{"compound": "tungsten(IV) sulfide (WS2)", "system": "W PKA, 2H polytype, 6-fold S-coordinated, 150-atom supercell at 0 K, r2SCAN+rVV10 lattice constants, recoil along [-1 0.5 0.5 0.29], 24° from the nearest bond direction, impact parameter 1.0 Å to the S atom 2.2 Å ahead, single trajectory at a 20.6 eV recoil", "method": "r²SCAN molecular dynamics", "ΔE_pot at 92.96 fs (relative to the pristine crystal) [eV]": 14.51, "ΔE_pot at 141.52 fs (relative to the pristine crystal) [eV]": 17.03, "ΔE_pot at 210.48 fs (relative to the pristine crystal) [eV]": 15.41, "ΔE_pot at 313.69 fs (relative to the pristine crystal) [eV]": 14.75, "ΔE_pot at 472.55 fs (relative to the pristine crystal) [eV]": 13.94, "ΔE_pot at 706.11 fs (relative to the pristine crystal) [eV]": 12.97}
{"compound": "diantimony tritelluride (Sb2Te3)", "system": "Te PKA, tetradymite structure, site with 6 Sb neighbours, 140 atoms, T = 0 K, r2SCAN+rVV10 lattice, knock-on along [-0.35 1 -0.65 0.03] at 36° to the closest bond direction, path passing 0.9 Å from the Te atom 4.2 Å ahead, one run, E_PKA = 10.9 eV", "method": "PBEsol on r²SCAN geometries", "remark": "not checked against measurements", "highest potential energy of any trajectory frame, referenced to the ideal crystal [eV]": 7.01}